Calculated properties

Calculations on the CaCd<sub>2</sub>P<sub>2</sub>(10-11)/cubic SrZrO<sub>3</sub>(100) heterointerface with r2SCAN+rVV10 with HSE06 band edges yield a valence offset (film less substrate) of 2.87 eV and a conduction offset (film less substrate) of -0.36 eV.
Calculations on PdTe2 on Cd2SeTe(001) with r2SCAN with HSE06 band edges (remark: this method failed its lab check) yield an electron barrier of 0.52 eV and a hole barrier of 0.58 eV.